Computed values

1. sodium orthovanadate (Na$_3$VO$_4$) (I-42m, no. 121), (100) facet, 12.5 Å film: PET-OMat-S+D3(BJ) (machine-learned potential) surface energy γ 0.99 J/m2